Simulation summary

The O_i–H_i complex in beta-Si3N4 was studied in PBE0 (remark: the host may rearrange around O_i(-2)), where its binding energy (positive if they attract) (H_i(-1) + O_i(-2) → H_i–O_i(-3)) equals -0.66 eV.
Cu2Mg3Cl8 (C2/m) was studied in r2SCAN+rVV10, where its calculated layer band gap equals 3.46 eV.
Within r²SCAN, a (100)-oriented surface of Sc5SiS4 (I4/m) (ScS-terminated, with ScS, ScS and ScSi beneath) is found to have a work function of 2.64 eV.
A V_Ge center in ordered GeSe0.25S0.75 (P-1) (2i site at (0.24, 0.86, 0.37)) was studied in HSE (remark: further charges may be stable), where its transition level above valence band (+2/0) equals 0.06 eV, its transition level below conduction band (+2/0) equals 1.58 eV, its transition level above valence band (0/-2) equals 0.18 eV and its transition level below conduction band (0/-2) equals 1.46 eV.